Simulation summary

step Al(CH3)* + H* ⟶ CH4* + Al* on the mixed Al/Ir-terminated IrAl(110) slab / optB88-vdW//rev-vdW-DF2 (remark: this method puts whole depositions too far uphill) / energy change of the surface reaction, each species adsorbed on its own 0.87 eV
gas-phase dissociation AsPhCl2 → AsCl2 + Ph / r²SCAN-D4//ωB97X-D3(BJ) (remark: not checked against measurements) / bond dissociation energy at 0 K 2.85 eV
OH-terminated amorphous SiO2 (4.1 OH nm⁻²), reaction O-H* + Ru(PhEt)(Et-chd) → O-Ru(PhEt)(Et-chd·H)* (Ru(PhEt)(Et-chd) = (1-ethyl-1,4-cyclohexadiene)(ethylbenzene)ruthenium), 10 Pa gas pressure, 1.45 nm² cell / transition-state theory on rev-vdW-DF2//r²SCAN+rVV10 (remark: this method missed its lab check on sticking probabilities; a higher saddle may lie on the way; a lower path may exist; an approximate top, which may be no true saddle; one patch of a glass that a learned potential made; the adsorbed and transition states count from slightly different forms of the surface; the slab has a lower form) / activation energy for reaction out of the adsorbed state from the Arrhenius equation at 250 °C 0.50 eV / base-10 logarithm of the unimolecular rate constant from the adsorbed state in s⁻¹ at 250 °C 7.8 / log10 of the forward turnover frequency in s⁻¹ at 250 °C, neglecting the reverse reaction 2.7
gaseous Ta(NMe2)4, name: tetrakis(dimethylamido)tantalum / r²SCAN-D4//ωB97X-D3(BJ) (remark: not checked against measurements; the ion is at best metastable) / EA (adiabatic) -0.31 eV / VDE of the anion 0.68 eV
CCHCCHC adsorbed on O-precovered Ru(0001) with 9.8 O atoms per nm², supercell area of 1.02 nm² / RPBE//rev-vdW-DF2 (remark: the same calculation in rev-vdW-DF2 missed its lab check on clean surfaces; the layer rearranges into a higher form than its reference, and a lower one may exist) / formation energy with CH4(g) and H2(g) as reference states 9.00 eV / adsorption energy difference from the bare surface (positive if weaker) 2.25 eV
halite-type AlN with indium replacing 25% of the host cations, relaxed lattice parameters and positions (zero stress), one Al36In12N48 SQS, no configurational averaging / r²SCAN+rVV10 / cell volume normalised by the number of cation sites 18.81 Å3
wz-AlN:Mg,Ta with 25% Mg and 12.5% Ta as percentages of all cation sites, (0001) growth plane, 0% biaxial strain, disorder represented by a single quasi-random Al30Mg12Ta6N48 supercell / DFT-PBEsol (remark: not checked against measurements) / lattice constant a 3.226 Å / lattice parameter c 5.053 Å
amorphous InGaZnO4 (a-InGaZnO4), O atom (bonded to 2 In, 1 Ga and 1 Zn; to 1 In, 1 Ga and 1 Zn without the defect; 3.89 Å from the defect) at an O vacancy (charge +2; the missing O was bonded to 2 Ga and 1 Zn; nearest metals Ga at 2.1 Å, Zn at 2.2 Å, Ga at 2.6 Å, Zn at 3.0 Å and In at 3.2 Å) / DFT-r2SCAN (remark: not checked against measurements; a learned potential made the glass; without the cell's charged background, about 0.2 eV higher per unit of positive charge; with the core hole its sign may differ) / initial-state O 1s core-level binding energy shift relative to the O average in the defect-free film -0.01 eV / O 1s BE shift (initial state only, same atom, defective minus pristine) 0.78 eV
gaseous HfF4(OH2), name: aquatetrafluorohafnium / ωB97X-D3(BJ) / max. bond angle F-Hf-O 172 °
gas-phase reaction Ba(iPr-fmd)2 → Ba(iPr-fmd) + iPr-fmd, iPr-fmd: N,N'-diisopropylformamidinato / a collision-limit estimate on ωB97M(2)//PBE0-D3(BJ) (remark: not checked against measurements) / log10 of the upper limit to the high-pressure-limit rate constant (s⁻¹) at 200 °C -23.6 / log10 of the upper limit to the high-pressure-limit rate constant (s⁻¹) at 300 °C -15.8 / log10 of the upper limit to the high-pressure-limit rate constant (s⁻¹) at 400 °C -10.2
surface-bound NH2 on the mixed Al/Co-terminated (110) plane of CoAl, supercell area of 0.91 nm² / rev-vdW-DF2 / φ (coverage 9.9 nm⁻²) 2.59 eV / Δq_Bader per adsorbate (mean, negative for electron gain) at 9.9 nm⁻² -0.67 e / φ (coverage 11.0 nm⁻²) 2.75 eV / Δq_Bader per adsorbate (mean, negative for electron gain) at 11.0 nm⁻² -0.69 e / φ (coverage 13.2 nm⁻²) 2.16 eV / Δq_Bader per adsorbate (mean, negative for electron gain) at 13.2 nm⁻² -0.64 e
HfSiO4 in I4_1/amd, Hf-site vacancy (V_Hf), lowest-energy configuration for each charge state / DFT-HSE06 (remark: not checked against measurements) / thermodynamic transition level ε(0/-2) relative to the valence band maximum at a hydrostatic volumetric strain of -1.5% 1.808 eV / thermodynamic transition level ε(0/-2) relative to the valence band maximum at a hydrostatic volumetric strain of +1.5% 1.726 eV / Fermi level above EV at which the stable charge state changes between 0 and -2, with -2% biaxial strain in the (001) plane 1.853 eV / Fermi level above EV at which the stable charge state changes between 0 and -2, with +2% biaxial strain in the (001) plane 1.695 eV / (0/-2) charge transition level above the VBM at -1% strain under uniaxial stress along [100], most favorable defect orientation 1.755 eV / (0/-2) charge transition level above the VBM at +1% strain under uniaxial stress along [100], most favorable defect orientation 1.717 eV